## self-trapped holes (a peroxide at charge +2) in amorphous In-Ga-Zn oxide (In:Ga:Zn = 5:1:3), charge +2, as a peroxide ion, with O bonded to In at 2.13 Å, In at 2.35 Å, In at 2.49 Å, In at 2.59 Å, and O bonded to In at 2.21 Å, In at 2.29 Å, In at 2.34 Å
r2SCAN results
remark: a learned potential made the glass; the holes would rather be in the valence band
O–O bond distance: 1.483 Å
highest harmonic frequency from a partial Hessian of the defect atoms only: 892 cm^-1
average Bader effective charge of the O in question: -0.72 e

## self-trapped holes (a peroxide at charge +2) in amorphous Ga-Zn oxide (Ga:Zn = 1:1), charge +2, as a peroxide ion, with O bonded to Ga at 2.09 Å, Ga at 2.18 Å, Zn at 2.29 Å, and O bonded to Zn at 1.97 Å, Zn at 2.03 Å, Zn at 2.07 Å
r2SCAN results
remark: a learned potential made the glass; the holes would rather be in the valence band
O–O bond distance: 1.498 Å
highest harmonic frequency from a partial Hessian of the defect atoms only: 810 cm^-1
average Bader effective charge of the O in question: -0.71 e

## intact O2 molecule in the interstitial space of amorphous In–Ga–Zn oxide (In/Ga/Zn = 3/1/1), charge -2, as a peroxide ion, with O bonded to In at 2.22 Å, and O bonded to Ga at 1.95 Å, In at 2.20 Å, In at 2.25 Å
r2SCAN results
remark: a learned potential made the glass
O–O bond distance: 1.485 Å
highest harmonic frequency from a partial Hessian of the defect atoms only: 832 cm^-1
average Bader effective charge of the O in question: -0.70 e